{"formula": "Cd2SSe", "sg": "I-42d", "case": "(110) surface, 8.4 Å film", "xc": "HISS", "IP [eV]": 6.76}